Simulation summary

Calculations on nitrogen grain-boundary diffusion along the CSL Σ5 (210)[001] symmetric tilt boundary in face-centred cubic iridium with PBEsol (remark: the same calculation in r2SCAN missed its lab check) yield an E<sub>segr</sub> vs the solute in its ground-state site in bulk Ir (<0 = bound) of -1.41 eV.